Computed values

- TaMo4 (R-3m): r²SCAN density of states within about 0.2 eV of the Fermi level 0.452 states/eV per atom
- VSi2 (Fddd), under biaxial strain of -1% in the (100) plane: PBEsol (remark: without LO-TO splitting) highest zone-center phonon frequency 494 cm⁻¹
- CaZrIr2 (P4/mmm): r²SCAN+rVV10 (remark: doubtful: it includes the strain energy of another functional's geometry) formation energy -0.72 eV per atom
- Zr3MnO (Pm-3m): HISS net magnetic moment 0.63 μB per atom
- MgZr2Sn (P4/mmm): LDA density of states within about 0.2 eV of the Fermi level 0.845 states/eV per atom, mean Fermi velocity 3.963 10⁵ m/s
- Be3HgTe4 (P-43m), +3% biaxial (110) strain at constant perpendicular cell length: r²SCAN energy relative to the unstrained cell 17.50 meV/atom, mean in-plane stress, positive in tension 3.419 GPa
- LiCuAl2Se4 (I-4): LDA formation energy -0.85 eV per atom
- MgLaPtAu (R3m): BEEF-vdW volume 23.2 Å³ per atom
- Ag3Al5 (Fmm2): TM (remark: doubtful) density of states within about 0.2 eV of the Fermi level 0.361 states/eV per atom
- LiZrRuP (F-43m): LDA (VWN) mean electron effective mass 0.57 electron masses
- ZnAl2Se2S2 (P2): PBEsol formation energy -0.90 eV per atom
- HfTiSe3S (C2): rVV10 bulk modulus 36 GPa